Simulation summary

Within PBEsol, Mg4Sb2N (I4/mmm, tetragonal) (in the Mg4Bi2N lattice) is found to have an average DOS within approximately ±0.2 eV of the Fermi level of 0.417 states/eV per atom, a G_H of 20.24 GPa, a Young's modulus (Voigt–Reuss–Hill average) of 53.83 GPa, an elastic stiffness c11 of 79.76 GPa, an elastic stiffness c12 of 48.22 GPa and an elastic stiffness c13 of 32.70 GPa.

VMo4Sn (Cmmm) was studied in r2SCAN, where its average DOS within approximately ±0.2 eV of the Fermi level equals 0.925 states/eV per atom.

Cr2B3 (Cmcm, orthorhombic) (uniaxial strain ε = -0.5% along [010]) was studied in BEEF-vdW, where its average DOS within approximately ±0.2 eV of the Fermi level equals 0.677 states/eV per atom, its strain energy equals 0.390 meV per atom and its stress along the uniaxial loading direction (positive for tension) equals -2.661 GPa.

1T-SiTe2 (P-3m1, trigonal) was studied in MN15-L, where its average DOS within approximately ±0.2 eV of the Fermi level equals 0.337 states/eV per atom and its mean Fermi speed equals 4.741 10⁵ m/s.

Within r2SCAN, Mo3Co2NiSi3 (P3m1) (-2% uniaxial strain along [1-100]) is found to have an average DOS within approximately ±0.2 eV of the Fermi level of 0.516 states/eV per atom, a strain energy of 1.833 meV per atom and a stress along the uniaxial loading direction (positive for tension) of -2.323 GPa.

Within HSE06, Sc2ZnSb4 (P-4m2) is found to have an average DOS within approximately ±0.2 eV of the Fermi level of 0.237 states/eV per atom.

NbFeAs (P-62m, hexagonal) was studied in HISS (remark: not the ground state), where its average DOS within approximately ±0.2 eV of the Fermi level equals 0.365 states/eV per atom, its spin polarization near E_F equals 16.45 % and its maximum site-projected spin moment equals 2.648 Bohr magnetons.

Within HSE06, NbWMo6 (P4/mmm, tetragonal) is found to have an average DOS within approximately ±0.2 eV of the Fermi level of 0.360 states/eV per atom.

Within SCAN, Ge2Ga2S5 (P-3m1, trigonal) is found to have an average DOS within approximately ±0.2 eV of the Fermi level of 0.094 states/eV per atom.

Within PBEsol, Ba2MgAgAl4 (C2/m, monoclinic) (uniaxial strain ε = -0.8% along [010]) is found to have an average DOS within approximately ±0.2 eV of the Fermi level of 0.695 states/eV per atom, a strain energy of 0.321 meV per atom and a stress along the uniaxial loading direction (positive for tension) of -0.484 GPa.

In3PAs2 (Immm, orthorhombic) was studied in WC, where its average DOS within approximately ±0.2 eV of the Fermi level equals 0.558 states/eV per atom.

Within PBEsol, W2CrMn (Fm-3m) is found to have an average DOS within approximately ±0.2 eV of the Fermi level of 0.841 states/eV per atom, a mean Fermi speed of 3.247 10⁵ m/s, a G_H of 128.0 GPa, a Young's modulus (Voigt–Reuss–Hill average) of 337.5 GPa, an elastic stiffness c11 of 494.1 GPa and an elastic stiffness c12 of 217.0 GPa.

monteponite (CdO) (in the CaO lattice) was studied in rev-vdW-DF2, where its average DOS within approximately ±0.2 eV of the Fermi level equals 0.293 states/eV per atom, its mean Fermi speed equals 2.181 10⁵ m/s, its G_H equals 41.94 GPa, its Young's modulus (Voigt–Reuss–Hill average) equals 111.6 GPa, its elastic stiffness c11 equals 159.3 GPa and its elastic stiffness c12 equals 85.49 GPa.

Ti4MoGeSi2 (Imm2, orthorhombic) ((001) plane strained biaxially by +2.4%) was studied in HSE06, where its average DOS within approximately ±0.2 eV of the Fermi level equals 0.448 states/eV per atom, its strain energy equals 10.39 meV per atom and its average in-plane normal stress (+ tensile, − compressive) equals 4.531 GPa.

Within BEEF-vdW, CoNiAg2Al6 (Amm2, orthorhombic) is found to have an average DOS within approximately ±0.2 eV of the Fermi level of 0.246 states/eV per atom.

BaMnP (P4/nmm, tetragonal) was studied in MS2, where its average DOS within approximately ±0.2 eV of the Fermi level equals 0.483 states/eV per atom, its spin polarization near E_F equals -7.63 % and its maximum site-projected spin moment equals 1.728 Bohr magnetons.

Within LDA, AuGeSb (F-43m, cubic) is found to have an average DOS within approximately ±0.2 eV of the Fermi level of 0.285 states/eV per atom and a mean Fermi speed of 7.778 10⁵ m/s.

Within HSE06, MnAl6Ge2 (P-62m, hexagonal) is found to have an average DOS within approximately ±0.2 eV of the Fermi level of 0.201 states/eV per atom, a G_H of 58.93 GPa, a Young's modulus (Voigt–Reuss–Hill average) of 147.7 GPa, an elastic stiffness c11 of 186.1 GPa, an elastic stiffness c12 of 73.43 GPa and an elastic stiffness c13 of 58.83 GPa.

Within MS-PBEl, TaMoRuCo4Rh (Amm2, orthorhombic) (uniaxial strain ε = +3% along [100]) is found to have an average DOS within approximately ±0.2 eV of the Fermi level of 0.704 states/eV per atom.

SrNiCuAu (Pm, monoclinic) ((100) plane strained biaxially by +0.5%) was studied in PBEsol, where its average DOS within approximately ±0.2 eV of the Fermi level equals 0.470 states/eV per atom, its strain energy equals 0.316 meV per atom and its average in-plane normal stress (+ tensile, − compressive) equals 0.537 GPa.

IrCoRhAl4 (Amm2) was studied in PBEsol, where its average DOS within approximately ±0.2 eV of the Fermi level equals 0.427 states/eV per atom.

Within PBEsol, Ti2V2C3 (C2/m, monoclinic) (-2.25% biaxial strain in (001), no Poisson relaxation) is found to have an average DOS within approximately ±0.2 eV of the Fermi level of 0.393 states/eV per atom, a strain energy of 19.25 meV per atom and an average in-plane normal stress (+ tensile, − compressive) of -13.51 GPa.

Within r2SCAN, LaCoSn (P4/nmm) is found to have an average DOS within approximately ±0.2 eV of the Fermi level of 0.464 states/eV per atom, a spin polarization near E_F of -25.16 % and a maximum site-projected spin moment of 1.778 Bohr magnetons.

Sr2FeTaO6 (Fm-3m, cubic) was studied in PBEsol (remark: doubtful: two programs disagree under PBEsol), where its average DOS within approximately ±0.2 eV of the Fermi level equals 0.214 states/eV per atom, its spin polarization near E_F equals 8.13 %, its G_H equals 70.57 GPa, its Young's modulus (Voigt–Reuss–Hill average) equals 181.4 GPa, its elastic stiffness c11 equals 207.7 GPa and its ν_H equals 0.285.

V2GaC (P63/mmc) (-1% uniaxial strain along [1-100]) was studied in r2SCAN+rVV10, where its average DOS within approximately ±0.2 eV of the Fermi level equals 0.560 states/eV per atom, its strain energy equals 1.145 meV per atom and its stress along the uniaxial loading direction (positive for tension) equals -3.101 GPa.

Within LAK, MgAu5P (P4/mmm, tetragonal) is found to have an average DOS within approximately ±0.2 eV of the Fermi level of 0.318 states/eV per atom.

NbVSSe3 (P3m1, trigonal) was studied in LDA, where its average DOS within approximately ±0.2 eV of the Fermi level equals 0.708 states/eV per atom, its maximum site-projected spin moment equals 0.000 Bohr magnetons and its spin polarization near E_F equals -2.24 %.

PtMo2Te3Se3 (R3, rhombohedral) was studied in TM, where its average DOS within approximately ±0.2 eV of the Fermi level equals 0.733 states/eV per atom.

CsCl-type TiPd (under 7.5 GPa pressure) was studied in r2SCAN-L, where its average DOS within approximately ±0.2 eV of the Fermi level equals 1.549 states/eV per atom and its mean Fermi speed equals 3.553 10⁵ m/s.

Within PBEsol, Ni2Co7 (Immm, orthorhombic) (+2% biaxial strain in (100), no Poisson relaxation) is found to have an average DOS within approximately ±0.2 eV of the Fermi level of 1.111 states/eV per atom, a spin polarization near E_F of -72.16 %, a maximum site-projected spin moment of 1.735 Bohr magnetons, a strain energy of 14.04 meV per atom and an average in-plane normal stress (+ tensile, − compressive) of 10.24 GPa.

Within LDA, Yb2PdPtSb2 (P-4m2, tetragonal) (remark: doubtful: the average over energy may be far from the value at the Fermi level itself, and can even change the other way) is found to have an average DOS within approximately ±0.2 eV of the Fermi level of 4.832 states/eV per atom.

Within BLYP, B1 InAs (under 2 GPa pressure) is found to have an average DOS within approximately ±0.2 eV of the Fermi level of 0.673 states/eV per atom and a mean Fermi speed of 7.465 10⁵ m/s.